Computed values

HSE06 on r2SCAN geometries gives In2O3 (Ia-3) with Ti on 6.25% of the In sites (1.9×10²¹ cm⁻³) (periodic array of neutral dopants, site beside 6 O, at the undoped r2SCAN lattice, site symmetry 2, no spin-orbit coupling) (remark: this method missed its lab check; another form is close in energy, and other methods may prefer it) a Fermi level above the valence band edge of 4.158 eV, a rise of the absorption edge of 1.597 eV, an optical effective mass of the electrons of 0.511 m_e and a unscreened plasma energy of 2.27 eV.
TASK on r2SCAN geometries gives Sb-doped 4H-SiC (P6₃mc, 3.0×10²¹ cm⁻³, 6.25% of Si sites substituted) (periodic array of neutral dopants, site beside 4 C (quasi-cubic), at the undoped r2SCAN lattice, site symmetry 3m, no spin-orbit coupling) (remark: the same calculation in HSE06 missed its lab check; another form is close in energy, and other methods may prefer it; the Fermi level is uncertain) a Fermi level above the valence band edge of 3.366 eV.
TASK on r2SCAN geometries predicts that InAs (F-43m) at a substitutional S doping level of 6.6×10²⁰ cm⁻³ (As-site dopant fraction x = 3.7%) (periodic array of neutral dopants, at the undoped r2SCAN+rVV10 lattice, no spin-orbit coupling) (remark: the same calculation in HSE06 missed its lab check; the Fermi level is uncertain; the sampled k-points may miss some valleys) has a Fermi level above the valence band edge of 1.909 eV and a rise of the absorption edge of 1.374 eV.
LAK on r2SCAN geometries gives InGaZnO4 (R3m) with Al on 4% of the Zn sites (4.9×10²⁰ cm⁻³) (crystal with Ga and Zn in separate layers, periodic array of neutral dopants, at the undoped r2SCAN lattice, no spin-orbit coupling) (remark: the same calculation in HSE06 missed its lab check) a Fermi level above the valence band edge of 2.751 eV, a rise of the absorption edge of 0.776 eV, an optical effective mass of the electrons of 0.360 m_e and a unscreened plasma energy of 1.37 eV.
DFT (r2SCAN) gives heavily doped InGaZnO$_{4}$ (R3m) in which 3.1×10²¹ germanium atoms per cm³ replace 25% of the indium atoms (crystal with Ga and Zn in separate layers, periodic array of neutral dopants, at the undoped r2SCAN lattice, no spin-orbit coupling) (remark: the same calculation in HSE06 missed its lab check) a Fermi level above the valence band edge of 3.372 eV, a rise of the absorption edge of 1.628 eV, an optical effective mass of the electrons of 0.667 m_e and a unscreened plasma energy of 2.52 eV.
LAK on r2SCAN geometries gives 3C-SiC (F-43m) containing 1.8×10²¹ cm⁻³ of substitutional P_C (3.7% of the C sublattice) (periodic array of neutral dopants, at the undoped r2SCAN lattice, no spin-orbit coupling) (remark: the same calculation in HSE06 missed its lab check) a Fermi level above the valence band edge of 2.605 eV, an optical effective mass of the electrons of 0.389 m_e and a unscreened plasma energy of 2.52 eV.
LAK on r2SCAN geometries predicts that monoclinic β-Ga$_{2}$O$_{3}$ (C2/m) with 4.17% of the Ga atoms replaced by W (1.6×10²¹ cm⁻³) (periodic array of neutral dopants, site beside 6 O, at the undoped r2SCAN lattice, site symmetry m, no spin-orbit coupling) (remark: the same calculation in HSE06 missed its lab check; dopant states pin the Fermi level, so the carrier count is an estimate) has a Fermi level above the valence band edge of 3.621 eV and a rise of the absorption edge of 0.374 eV.
HSE06 on r2SCAN geometries predicts that Si$_{3}$Ge (P-4m2) with a substitutional Bi concentration of 7.5×10²⁰/cm³ (2.08% of Si lattice sites) (ordered alloy, periodic array of neutral dopants, site beside 2 Si and 2 Ge, at the undoped r2SCAN lattice, site symmetry mm2, no spin-orbit coupling) (remark: this method missed its lab check; another form is close in energy, and other methods may prefer it; the sampled k-points may miss some valleys) has a Fermi level above the valence band edge of 1.214 eV, an optical effective mass of the electrons of 0.432 m_e and a unscreened plasma energy of 1.55 eV.